Computed values

r²SCAN+rVV10//rev-vdW-DF2 predicts that the elementary step MoO2Br2* → MoOBr2* + O* on CH3-covered Mo(110) with 7.1 preadsorbed CH3 per nm² (1.12 nm² cell) (remark: the same calculation in rev-vdW-DF2 missed its lab check on clean surfaces' barriers) has a reaction barrier measured from the adsorbed reactant of 0.92 eV, an ETS relative to the gas-phase reactant of -2.82 eV and a change in transition-state energy from the clean surface, with both energies relative to the gas of 2.89 eV. optB88-vdW//rev-vdW-DF2 predicts that the bond scission of adsorbed CH2CH2OH that gives CH2CHOH* and H* on ruthenium (0001) (remark: the same calculation in rev-vdW-DF2 missed its lab check) has a reaction barrier measured from the adsorbed reactant of 0.57 eV. optB88-vdW//rev-vdW-DF2 gives the bond scission of adsorbed CH3Cl that gives CH3* and Cl* on rhodium (111) (remark: the same calculation in rev-vdW-DF2 missed its lab check) a reaction barrier measured from the adsorbed reactant of 0.83 eV and an ETS relative to the gas-phase reactant of 0.19 eV.